{"compound": "rhombohedral BaRhIrZn", "space_group": "R3m", "method": "DFT-r2SCAN", "electric field gradient V_zz at Ir [×10²¹ V/m²]": 14.8, "η_Q(Ir)": 0.00, "absolute value of the nuclear quadrupole coupling constant of iridium [MHz]": 292, "highest-frequency Ir NQR line [MHz]": 146}
{"compound": "cubic MgPt6Sb", "space_group": "Fm-3m", "method": "DFT-r2SCAN", "electric field gradient V_zz at Pt [×10²¹ V/m²]": 20.5, "η_Q(Pt)": 0.54}
{"compound": "tetragonal MnPdAu2", "space_group": "P4/mmm", "method": "DFT-r2SCAN", "electric field gradient V_zz at Au [×10²¹ V/m²]": -11.4, "η_Q(Au)": 0.00, "absolute value of the nuclear quadrupole coupling constant of gold [MHz]": 151, "highest-frequency Au NQR line [MHz]": 75.6}
{"compound": "monoclinic IrBrF2", "space_group": "C2/m", "method": "r2SCAN+rVV10", "electric field gradient V_zz at Ir [×10²¹ V/m²]": 2.53, "η_Q(Ir)": 0.58, "absolute value of the nuclear quadrupole coupling constant of iridium [MHz]": 49.9, "highest-frequency Ir NQR line [MHz]": 26.3}
{"compound": "LuOsH5", "space_group": "Cmcm", "method": "DFT-r2SCAN", "electric field gradient V_zz at Os [×10²¹ V/m²]": 35.8, "η_Q(Os)": 0.03}
{"compound": "orthorhombic Ca2PuIr2", "space_group": "Immm", "method": "DFT-r2SCAN", "electric field gradient V_zz at Ir [×10²¹ V/m²]": 20.4, "η_Q(Ir)": 0.32, "absolute value of the nuclear quadrupole coupling constant of iridium [MHz]": 403, "highest-frequency Ir NQR line [MHz]": 205}
{"compound": "orthorhombic VRh2Ir", "space_group": "Ama2", "method": "DFT-r2SCAN", "electric field gradient V_zz at Ir [×10²¹ V/m²]": -8.71, "η_Q(Ir)": 0.56}
{"compound": "orthorhombic PtAg6Au5", "space_group": "Immm", "method": "DFT-r2SCAN", "electric field gradient V_zz at Pt [×10²¹ V/m²]": 5.54, "η_Q(Pt)": 0.01}
{"compound": "AgAu2Cd4", "space_group": "R-3m", "method": "DFT-r2SCAN", "electric field gradient V_zz at Ag [×10²¹ V/m²]": -0.46, "electric field gradient V_zz at Au [×10²¹ V/m²]": 0.69, "η_Q(Au)": 0.00, "absolute value of the nuclear quadrupole coupling constant of gold [MHz]": 9.16, "highest-frequency Au NQR line [MHz]": 4.58}
{"compound": "monoclinic IrSiSe", "space_group": "P2_1/c", "method": "DFT-r2SCAN", "electric field gradient V_zz at Ir [×10²¹ V/m²]": 14.5, "η_Q(Ir)": 0.22, "absolute value of the nuclear quadrupole coupling constant of iridium [MHz]": 286, "highest-frequency Ir NQR line [MHz]": 144}
{"compound": "tetragonal SrIrSn5", "space_group": "P4/mmm", "method": "DFT-r2SCAN", "electric field gradient V_zz at Ir [×10²¹ V/m²]": 6.42, "η_Q(Ir)": 0.00}
{"compound": "FrAuS", "space_group": "Cmcm", "method": "r2SCAN+rVV10", "electric field gradient V_zz at Au [×10²¹ V/m²]": -56.6, "η_Q(Au)": 0.13, "absolute value of the nuclear quadrupole coupling constant of gold [MHz]": 749, "highest-frequency Au NQR line [MHz]": 376}